Calculated properties

| crystal | system | theory | result |
|---|---|---|---|
| (110) surface of ZnF2 with one extra ZnF2 unit | ligand transfer F* + AlCl(CH3)2 → Cl* + AlF(CH3)2, which hands Cl to the added Zn atom (originally bonded to 5 F), 1.65 nm² cell | r2SCAN+rVV10 | Bader charge on the reacting Zn atom in the transition state 1.39 e; Bader charge on the reacting F atom in the transition state -0.87 e; Bader charge on the reacting Al atom in the transition state 2.42 e; Bader charge on the reacting Cl atom in the transition state -0.64 e |
| bare GaP(110) surface | reaction Zn (adatom) + Ga (top layer) → Zn (top layer) + Ga (adatom) (an adatom's exchange into the top layer), 1.25 nm² cell | r2SCAN+rVV10 | Bader charge on the reacting Zn atom in the transition state 0.56 e; Bader charge on the reacting Ga atom in the transition state 0.44 e |